formula  system  theory  remark  ¹⁷O quadrupole coupling constant (C_Q) [MHz]
InGaZnO4 with an amorphous structure  O atom (bonded to 2 In, 1 Ga and 1 Zn; 3.54 Å from the defect) at interstitial H (charge -1; as a hydroxyl; nearest metals Zn at 2.5 Å, Zn at 2.5 Å, Ga at 2.7 Å, In at 2.9 Å and Ga at 3.0 Å)  LAK on r2SCAN geometries  such values missed their lab check; a learned potential made the glass; it may ionize in a larger cell; metals trap two of the electrons, and in HSE06 such forms are almost never as stable as charge +1  1.52